LDA run on Cu2Ir2O3S3 in No. 8 (remark: doubtful: it includes the strain energy of another functional's geometry) finished: ΔH_mix relative to IrCuO3 (C2/m) and IrCuS3 (C2/m) = 115.4 meV atom⁻¹
GGA-PBEsol run on Cu2Ir2O5S in No. 8 (remark: doubtful: the cell and its end members may not have kept one structure) finished: ΔH_mix relative to IrCuO3 (C2/m) and IrCuS3 (C2/m) = 42.73 meV atom⁻¹